Task: estimate the optB88-vdW//r2SCAN+rVV10 result for the reaction Mn(EtCp)2 → Mn(EtCp)* + EtCp* (Mn(EtCp)2 = bis(ethylcyclopentadienyl)manganese) on clean copper (111) surface (A = 0.88 nm² per cell) (remark: r2SCAN+rVV10 missed its lab check on barriers; crowded by its periodic images; the gas's spin state is unsure).
Answer: transition-state energy relative to the separated reactants -1.46 eV

Task: estimate the rev-vdW-DF2//r2SCAN+rVV10 result for the reaction O-H* + HfCpCl3 → O-Hf(C5H5)Cl2* + HCl (HfCpCl3 = trichloro(cyclopentadienyl)hafnium) at a full inhibitor layer of aniline (bound by aniline + OH* → C6H6N* + H2O; 4.2 per nm²) on amorphous HfO₂ with 6.7×10¹⁴ OH/cm² (A = 1.19 nm² per cell) (remark: not checked against measurements; a higher saddle may lie on the way; from a constrained structure, not a true saddle; one patch of a glass that a learned potential made; the products lie above the transition state).
Answer: transition-state energy relative to the separated reactants 2.13 eV and ΔE_TS, inhibited minus uninhibited surface, each at its best site 3.08 eV

Q: What does rev-vdW-DF2//r2SCAN+rVV10 give for the reaction Ru(tmm)(CO)3 → C7H5O3Ru* + H* (by C-H scission, on the surface's metal atoms; Ru(tmm)(CO)3 = tricarbonyl(trimethylenemethane)ruthenium) on W(110) with a (2×1) array of threefold-coordinated O adatoms at a coverage of 0.5 ML (A = 1.13 nm² per cell) (remark: r2SCAN+rVV10 missed its lab check on barriers; a structure isn't fully relaxed; the saddle may be that of another motion)?
A: The transition-state energy relative to the separated reactants is 0.22 eV.

Task: estimate the RPBE//r2SCAN+rVV10 result for the reaction C4H4N* + H2 → pyrrole + H* at a full inhibitor layer of pyrrole (bound by pyrrole → C4H4N* + ½ H2; 3.9 per nm²) on bare TiN(100) (1.78 nm² cell) (remark: r2SCAN+rVV10 missed its lab check on layers' densities and losses; a lower path may exist).
Answer: transition-state energy relative to the separated reactants 1.48 eV

Task: estimate the optB88-vdW//r2SCAN+rVV10 result for the reaction Ru(tmm)(CO)3 → Ru(tmm)(CO)2* + CO* (Ru(tmm)(CO)3 = tricarbonyl(trimethylenemethane)ruthenium) at a full inhibitor layer of (tert-butyl)(dimethylamino)dimethylsilane (bound by SiMe2(tBu)(NMe2) → SiC8H20N* + ½ H2; 1.9 per nm²) on clean ruthenium (0001) surface (A = 1.57 nm² per cell) (remark: not checked against measurements; the inhibitors move aside, over an unknown barrier; the top may be a constrained point on the way into the layer).
Answer: transition-state energy relative to the separated reactants 0.56 eV and ΔE_TS, inhibited minus uninhibited surface, each at its best site 3.71 eV

Q: What does HSE06-D3(BJ)//r2SCAN+rVV10 give for the reaction O-[C10H23Si]* + HfCp(NMe2)3 → O-Hf(C5H5)(NMe2)2* + [C10H23Si]NMe2 (HfCp(NMe2)3 = (cyclopentadienyl)tris(dimethylamido)hafnium) at a full inhibitor layer of (dimethylamino)dimethyl(octyl)silane (bound by SiMe2(nOct)(NMe2) + H* → SiC10H23* + C2H7N; 2.8 per nm²), less one molecule per cell, on amorphous SiO₂ with 4.1×10¹⁴ OH/cm² (A = 1.45 nm² per cell) (remark: not checked against measurements; one patch of a glass that a learned potential made; the reference layer relaxed to a lower form; the slab has a lower form)?
A: The transition-state energy relative to the separated reactants is 2.20 eV, the activation energy from the adsorbed state is 3.09 eV, the reaction energy from the separated reactants to the adsorbed products is 0.98 eV and the reaction energy between isolated reactants and isolated products is 0.02 eV.